First-principles data

amorphous In-Ga-Zn-O (In:Ga:Zn = 1:3:2), O atom (neighbours Ga at 1.85 Å (which has 4 O), Zn at 1.93 Å (4 O), In at 2.12 Å (4 O); 2.63 Å from the defect) at an O vacancy (charge +2; the missing O was bonded to 2 Ga; nearest metals Ga at 1.6 Å, Ga at 2.7 Å, Zn at 2.8 Å, Ga at 3.1 Å and In at 3.5 Å) by LAK with a full core hole on r2SCAN geometries (remark: such values missed their lab check; a learned potential made the glass; includes a lasting rearrangement of the glass) → change in oxygen K-edge X-ray absorption onset energy from that of the same atom without the defect -0.10 eV, O K-edge XAS spectral centroid relative to that of the same atom in the absence of the defect -0.16 eV
amorphous In-Ga-Zn oxide (In:Ga:Zn = 1:3:6), O atom (neighbours Ga at 1.86 Å (which has 5 O), Zn at 1.87 Å (4 O), Zn at 1.91 Å (4 O); 2.98 Å from the defect) at an O vacancy (charge +2; the missing O was bonded to 1 Ga and 3 Zn; nearest metals Zn at 1.7 Å, Ga at 2.3 Å, Ga at 2.6 Å, Zn at 2.8 Å and Zn at 2.8 Å) by r2SCAN with a full core hole (remark: such values missed their lab check; a learned potential made the glass; includes a lasting rearrangement of the glass) → change in oxygen K-edge X-ray absorption onset energy from that of the same atom without the defect -0.51 eV, O K-edge XAS spectral centroid relative to that of the same atom in the absence of the defect 0.24 eV
amorphous In-Ga-Zn-O (In:Ga:Zn = 1:1:2), O atom (of a hydroxyl; neighbours Ga at 1.85 Å (which has 4 O), Zn at 2.20 Å (4 O), In at 2.22 Å (5 O); H at 1.015 Å; 1.01 Å from the defect) at interstitial H (charge +1; as a hydroxyl; nearest metals Ga at 2.5 Å, In at 2.7 Å, Zn at 2.7 Å, Zn at 2.7 Å and Zn at 2.9 Å) by r2SCAN with half a core hole (remark: such values missed their lab check; a learned potential made the glass) → change in oxygen K-edge X-ray absorption onset energy from that of the same atom without the defect 1.92 eV, O K-edge XAS spectral centroid relative to that of the same atom in the absence of the defect 1.74 eV
In-Zn-O in the amorphous phase (In:Zn at. ratio 5:1), O atom (neighbours In at 2.09 Å (which has 4 O), In at 2.13 Å (4 O), In at 2.26 Å (6 O), In at 2.34 Å (6 O); 2.61 Å from the defect) at an O vacancy (charge +2; the missing O was bonded to 3 In and 1 Zn; nearest metals Zn at 2.5 Å, In at 2.6 Å, In at 2.7 Å, In at 2.7 Å and In at 3.0 Å) by r2SCAN with half a core hole (remark: such values missed their lab check; a learned potential made the glass) → change in oxygen K-edge X-ray absorption onset energy from that of the same atom without the defect -0.41 eV, O K-edge XAS spectral centroid relative to that of the same atom in the absence of the defect -0.27 eV
amorphous In-Ga-Zn-O (In:Ga:Zn = 2:3:1), O atom (neighbours Ga at 1.81 Å (which has 4 O), Ga at 1.85 Å (3 O), In at 2.24 Å (6 O); 3.26 Å from the defect) at an O vacancy (charge 0; the missing O was bonded to 1 In and 2 Ga; nearest metals Ga at 1.7 Å, Ga at 1.8 Å, In at 2.6 Å, In at 3.2 Å and Zn at 3.5 Å) by r2SCAN with half a core hole (remark: such values missed their lab check; a learned potential made the glass) → change in oxygen K-edge X-ray absorption onset energy from that of the same atom without the defect -0.49 eV, O K-edge XAS spectral centroid relative to that of the same atom in the absence of the defect 0.25 eV
amorphous In-Ga-Zn-O (In:Ga:Zn = 4:1:1), O atom (neighbours In at 2.03 Å (which has 5 O), In at 2.11 Å (5 O), In at 2.19 Å (4 O); 2.59 Å from the defect) at an O vacancy (charge +2; the missing O was bonded to 3 In; nearest metals In at 2.3 Å, In at 2.5 Å, In at 2.8 Å, In at 3.0 Å and In at 3.1 Å) by r2SCAN with a full core hole (remark: such values missed their lab check; a learned potential made the glass) → change in oxygen K-edge X-ray absorption onset energy from that of the same atom without the defect -0.06 eV, O K-edge XAS spectral centroid relative to that of the same atom in the absence of the defect -0.29 eV
amorphous In-Ga-Zn oxide (In:Ga:Zn = 1:4:1), O atom (neighbours Ga at 1.83 Å (which has 4 O), Ga at 1.89 Å (4 O), Ga at 1.92 Å (4 O); 2.22 Å from the defect) at an O vacancy (charge +2; the missing O was bonded to 3 Ga; nearest metals Ga at 2.0 Å, Ga at 2.1 Å, Ga at 2.2 Å, Ga at 2.9 Å and Ga at 3.5 Å) by r2SCAN with a full core hole (remark: such values missed their lab check; a learned potential made the glass; includes a lasting rearrangement of the glass) → change in oxygen K-edge X-ray absorption onset energy from that of the same atom without the defect 0.10 eV, O K-edge XAS spectral centroid relative to that of the same atom in the absence of the defect 0.05 eV
amorphous In-Ga-Zn oxide (In:Ga:Zn = 3:1:2), O atom (neighbours Ga at 1.88 Å (which has 5 O), Zn at 2.07 Å (5 O), In at 2.08 Å (5 O), Zn at 2.27 Å (5 O); 3.16 Å from the defect) at an O vacancy (charge +2; the missing O was bonded to 3 In; nearest metals In at 2.5 Å, In at 2.6 Å, In at 3.0 Å, Zn at 3.2 Å and Zn at 3.4 Å) by r2SCAN with half a core hole (remark: such values missed their lab check; a learned potential made the glass) → change in oxygen K-edge X-ray absorption onset energy from that of the same atom without the defect -0.37 eV, O K-edge XAS spectral centroid relative to that of the same atom in the absence of the defect 0.58 eV
In-Ga-O in the amorphous phase (In:Ga at. ratio 1:1), O atom (neighbours In at 2.06 Å (which has 5 O), In at 2.06 Å (5 O), In at 2.11 Å (6 O); 2.77 Å from the defect) at an O vacancy (charge 0; the missing O was bonded to 3 In and 1 Ga; nearest metals Ga at 1.5 Å, In at 2.0 Å, In at 2.4 Å, In at 2.5 Å and Ga at 3.5 Å) by r2SCAN with a full core hole (remark: such values missed their lab check; a learned potential made the glass) → change in oxygen K-edge X-ray absorption onset energy from that of the same atom without the defect -0.01 eV, O K-edge XAS spectral centroid relative to that of the same atom in the absence of the defect -0.05 eV
In-Zn-O in the amorphous phase (In:Zn at. ratio 2:1), O atom (neighbours In at 2.05 Å (which has 4 O), In at 2.16 Å (6 O), In at 2.38 Å (6 O), In at 2.41 Å (6 O); 1.82 Å from the defect) at an O vacancy (charge +2; the missing O was bonded to 3 In; nearest metals In at 2.2 Å, In at 2.4 Å, In at 2.6 Å, In at 3.2 Å and Zn at 3.3 Å) by LAK with a full core hole on r2SCAN geometries (remark: such values missed their lab check; a learned potential made the glass) → change in oxygen K-edge X-ray absorption onset energy from that of the same atom without the defect -0.86 eV, O K-edge XAS spectral centroid relative to that of the same atom in the absence of the defect -0.15 eV
In-Ga-O in the amorphous phase (In:Ga at. ratio 1:5), O atom (neighbours Ga at 1.90 Å (which has 4 O), Ga at 1.98 Å (4 O), Ga at 2.01 Å (4 O); 1.87 Å from the defect) at an O vacancy (charge +2; the missing O was bonded to 3 Ga; nearest metals Ga at 1.8 Å, Ga at 1.9 Å, Ga at 3.3 Å, Ga at 3.5 Å and Ga at 3.6 Å) by r2SCAN with a full core hole (remark: such values missed their lab check; a learned potential made the glass; includes a lasting rearrangement of the glass) → change in oxygen K-edge X-ray absorption onset energy from that of the same atom without the defect 0.49 eV, O K-edge XAS spectral centroid relative to that of the same atom in the absence of the defect -0.26 eV
melt-quenched amorphous InGaZnO4 (quench rate 3 K/ps), O atom (neighbours Zn at 1.98 Å (which has 4 O), In at 2.08 Å (5 O), In at 2.13 Å (5 O), In at 2.54 Å (4 O); 3.09 Å from the defect) at an O vacancy (charge 0; the missing O was bonded to 3 In; nearest metals In at 1.9 Å, In at 2.0 Å, In at 2.1 Å, Zn at 2.9 Å and Ga at 3.4 Å) by LAK with a full core hole on r2SCAN geometries (remark: such values missed their lab check; a learned potential made the glass) → change in oxygen K-edge X-ray absorption onset energy from that of the same atom without the defect -0.70 eV, O K-edge XAS spectral centroid relative to that of the same atom in the absence of the defect 0.01 eV
Ga-Zn-O in the amorphous phase (Ga:Zn at. ratio 1:1), O atom (of a hydroxyl; neighbours Ga at 1.89 Å (which has 4 O), Ga at 1.92 Å (4 O); H at 0.982 Å; 0.98 Å from the defect) at interstitial H (charge +1; as a hydroxyl; nearest metals Ga at 2.4 Å, Ga at 2.5 Å, Ga at 2.6 Å, Zn at 2.9 Å and Zn at 3.1 Å) by LAK with a full core hole on r2SCAN geometries (remark: such values missed their lab check; a learned potential made the glass; includes a lasting rearrangement of the glass) → change in oxygen K-edge X-ray absorption onset energy from that of the same atom without the defect 1.41 eV, O K-edge XAS spectral centroid relative to that of the same atom in the absence of the defect 0.95 eV
amorphous In-Ga-Zn-O (In:Ga:Zn = 3:2:1), O atom (of a hydroxyl; neighbours Ga at 1.87 Å (which has 4 O), In at 2.18 Å (6 O); H at 1.028 Å; 1.03 Å from the defect) at interstitial H (charge +1; as a hydroxyl; nearest metals Ga at 2.3 Å, Zn at 2.5 Å, Ga at 2.7 Å, In at 2.7 Å and Ga at 3.0 Å) by r2SCAN with a full core hole (remark: such values missed their lab check; a learned potential made the glass) → change in oxygen K-edge X-ray absorption onset energy from that of the same atom without the defect 1.48 eV, O K-edge XAS spectral centroid relative to that of the same atom in the absence of the defect 1.22 eV
In-Zn-O in the amorphous phase (In:Zn at. ratio 1:2), O atom (neighbours Zn at 1.97 Å (which has 4 O), Zn at 2.01 Å (4 O), In at 2.15 Å (6 O), Zn at 2.20 Å (4 O); 3.18 Å from the defect) at an O vacancy (charge 0; the missing O was bonded to 2 In and 2 Zn; nearest metals In at 1.7 Å, Zn at 2.1 Å, Zn at 2.4 Å, In at 2.6 Å and Zn at 3.2 Å) by r2SCAN with a full core hole (remark: such values missed their lab check; a learned potential made the glass; it may ionize in a larger cell) → change in oxygen K-edge X-ray absorption onset energy from that of the same atom without the defect -0.04 eV, O K-edge XAS spectral centroid relative to that of the same atom in the absence of the defect -0.03 eV
amorphous In-Ga-Zn-O (In:Ga:Zn = 2:1:3), O atom (of a hydroxyl; neighbours Zn at 1.97 Å (which has 4 O), Zn at 1.97 Å (4 O), Zn at 2.10 Å (4 O); H at 0.986 Å; 0.99 Å from the defect) at interstitial H (charge +1; as a hydroxyl; nearest metals Zn at 2.4 Å, Zn at 2.5 Å, Zn at 2.6 Å, Ga at 2.9 Å and Zn at 3.2 Å) by LAK with a full core hole on r2SCAN geometries (remark: such values missed their lab check; a learned potential made the glass; includes a lasting rearrangement of the glass) → change in oxygen K-edge X-ray absorption onset energy from that of the same atom without the defect 2.25 eV, O K-edge XAS spectral centroid relative to that of the same atom in the absence of the defect 0.80 eV
In-Zn-O in the amorphous phase (In:Zn at. ratio 1:5), O atom (of a hydroxyl; neighbours Zn at 1.99 Å (which has 4 O), Zn at 2.04 Å (4 O), Zn at 2.07 Å (5 O); H at 0.999 Å; 1.0 Å from the defect) at interstitial H (charge +1; as a hydroxyl; nearest metals Zn at 2.3 Å, Zn at 2.4 Å, Zn at 2.6 Å, Zn at 2.7 Å and Zn at 2.8 Å) by r2SCAN with half a core hole (remark: such values missed their lab check; a learned potential made the glass; includes a lasting rearrangement of the glass) → change in oxygen K-edge X-ray absorption onset energy from that of the same atom without the defect 1.61 eV, O K-edge XAS spectral centroid relative to that of the same atom in the absence of the defect 1.55 eV
amorphous In-Ga-Zn-O (In:Ga:Zn = 10:1:1), O atom (neighbours Ga at 1.84 Å (which has 4 O), In at 2.02 Å (6 O), In at 2.10 Å (6 O); 2.98 Å from the defect) at an O vacancy (charge 0; the missing O was bonded to 2 Ga and 1 Zn; nearest metals Ga at 1.5 Å, Ga at 1.7 Å, Zn at 2.1 Å, Ga at 3.2 Å and In at 3.5 Å) by r2SCAN with half a core hole (remark: such values missed their lab check; a learned potential made the glass; it may ionize in a larger cell) → change in oxygen K-edge X-ray absorption onset energy from that of the same atom without the defect -0.59 eV, O K-edge XAS spectral centroid relative to that of the same atom in the absence of the defect 0.32 eV
In-Ga-O in the amorphous phase (In:Ga at. ratio 1:2), O atom (of a hydroxyl; neighbours Ga at 1.93 Å (which has 5 O), In at 2.41 Å (7 O); H at 0.971 Å; 0.97 Å from the defect) at interstitial H (charge +1; as a hydroxyl; nearest metals Ga at 2.3 Å, In at 2.7 Å, Ga at 3.1 Å, In at 3.3 Å and Ga at 3.3 Å) by LAK with a full core hole on r2SCAN geometries (remark: such values missed their lab check; a learned potential made the glass) → change in oxygen K-edge X-ray absorption onset energy from that of the same atom without the defect 1.90 eV, O K-edge XAS spectral centroid relative to that of the same atom in the absence of the defect 0.76 eV
amorphous In-Ga-Zn-O (In:Ga:Zn = 2:1:2), O atom (of a hydroxyl; neighbours Zn at 1.94 Å (which has 4 O), In at 2.06 Å (5 O); H at 0.987 Å; 0.99 Å from the defect) at interstitial H (charge +1; as a hydroxyl; nearest metals Zn at 2.5 Å, In at 2.7 Å, Zn at 2.7 Å, In at 2.8 Å and In at 3.5 Å) by LAK with a full core hole on r2SCAN geometries (remark: such values missed their lab check; a learned potential made the glass; includes a lasting rearrangement of the glass) → change in oxygen K-edge X-ray absorption onset energy from that of the same atom without the defect 2.17 eV, O K-edge XAS spectral centroid relative to that of the same atom in the absence of the defect 1.12 eV
amorphous In-Ga-Zn oxide (In:Ga:Zn = 1:2:1), O atom (neighbours Ga at 1.82 Å (which has 4 O), Ga at 1.88 Å (4 O), Zn at 2.03 Å (5 O); 3.13 Å from the defect) at an O vacancy (charge 0; the missing O was bonded to 2 Ga and 1 Zn; nearest metals Ga at 1.6 Å, Ga at 1.9 Å, Zn at 2.6 Å, Ga at 3.0 Å and Ga at 3.1 Å) by LAK with a full core hole on r2SCAN geometries (remark: such values missed their lab check; a learned potential made the glass) → change in oxygen K-edge X-ray absorption onset energy from that of the same atom without the defect -0.37 eV, O K-edge XAS spectral centroid relative to that of the same atom in the absence of the defect 0.15 eV
Ga-Zn-O in the amorphous phase (Ga:Zn at. ratio 5:1), O atom (neighbours Ga at 1.81 Å (which has 4 O), Ga at 1.93 Å (5 O), Zn at 1.97 Å (4 O); 2.85 Å from the defect) at an O vacancy (charge +2; the missing O was bonded to 2 Ga and 1 Zn; nearest metals Ga at 1.6 Å, Ga at 2.4 Å, Zn at 2.8 Å, Ga at 3.4 Å and Ga at 3.6 Å) by LAK with a full core hole on r2SCAN geometries (remark: such values missed their lab check; a learned potential made the glass) → change in oxygen K-edge X-ray absorption onset energy from that of the same atom without the defect 0.25 eV, O K-edge XAS spectral centroid relative to that of the same atom in the absence of the defect -0.10 eV
amorphous Ga2O3 (a-Ga2O3), O atom (neighbours Ga at 1.81 Å (which has 4 O), Ga at 1.86 Å (5 O), Ga at 2.08 Å (4 O); 2.18 Å from the defect) at an O vacancy (charge 0; the missing O was bonded to 3 Ga; nearest metals Ga at 1.4 Å, Ga at 1.7 Å, Ga at 2.3 Å, Ga at 3.0 Å and Ga at 3.6 Å) by LAK with a full core hole on r2SCAN geometries (remark: such values missed their lab check; a learned potential made the glass) → change in oxygen K-edge X-ray absorption onset energy from that of the same atom without the defect -0.42 eV, O K-edge XAS spectral centroid relative to that of the same atom in the absence of the defect -0.06 eV
amorphous In-Ga-Zn oxide (In:Ga:Zn = 3:1:1), O atom (of a hydroxyl; neighbours In at 2.20 Å (which has 5 O), In at 2.22 Å (5 O), In at 2.40 Å (6 O); H at 1.003 Å; 1.0 Å from the defect) at interstitial H (charge +1; as a hydroxyl; nearest metals In at 2.6 Å, Ga at 2.7 Å, In at 2.7 Å, In at 2.8 Å and In at 2.8 Å) by r2SCAN with half a core hole (remark: such values missed their lab check; a learned potential made the glass) → change in oxygen K-edge X-ray absorption onset energy from that of the same atom without the defect 1.44 eV, O K-edge XAS spectral centroid relative to that of the same atom in the absence of the defect 1.17 eV
amorphous Ga-Zn oxide (Ga:Zn = 1:5), O atom (neighbours Ga at 1.87 Å (which has 4 O), Zn at 1.89 Å (3 O), Zn at 1.99 Å (4 O), Zn at 2.37 Å (4 O); 2.66 Å from the defect) at an O vacancy (charge +2; the missing O was bonded to 1 Ga and 2 Zn; nearest metals Zn at 2.2 Å, Zn at 2.3 Å, Ga at 2.7 Å, Ga at 3.1 Å and Zn at 3.3 Å) by r2SCAN with a full core hole (remark: such values missed their lab check; a learned potential made the glass; includes a lasting rearrangement of the glass) → change in oxygen K-edge X-ray absorption onset energy from that of the same atom without the defect -0.21 eV, O K-edge XAS spectral centroid relative to that of the same atom in the absence of the defect 0.01 eV
Ga-Zn-O in the amorphous phase (Ga:Zn at. ratio 2:1), O atom (of a hydroxyl; neighbours Zn at 1.89 Å (which has 4 O), Zn at 1.89 Å (4 O); H at 0.992 Å; 0.99 Å from the defect) at interstitial H (charge +1; as a hydroxyl; nearest metals Zn at 2.3 Å, Ga at 2.4 Å, Zn at 2.5 Å, Ga at 2.7 Å and Ga at 3.2 Å) by r2SCAN with half a core hole (remark: such values missed their lab check; a learned potential made the glass; includes a lasting rearrangement of the glass) → change in oxygen K-edge X-ray absorption onset energy from that of the same atom without the defect 1.13 eV, O K-edge XAS spectral centroid relative to that of the same atom in the absence of the defect 1.31 eV
amorphous In-Ga-Zn-O (In:Ga:Zn = 2:1:1), O atom (neighbours Zn at 1.89 Å (which has 3 O), Zn at 1.99 Å (4 O), In at 2.16 Å (4 O), In at 2.28 Å (6 O); 2.69 Å from the defect) at an O vacancy (charge 0; the missing O was bonded to 2 In and 2 Zn; nearest metals Zn at 1.6 Å, In at 1.9 Å, In at 2.2 Å, Zn at 2.4 Å and In at 3.5 Å) by LAK with a full core hole on r2SCAN geometries (remark: such values missed their lab check; a learned potential made the glass) → change in oxygen K-edge X-ray absorption onset energy from that of the same atom without the defect -0.74 eV, O K-edge XAS spectral centroid relative to that of the same atom in the absence of the defect -0.10 eV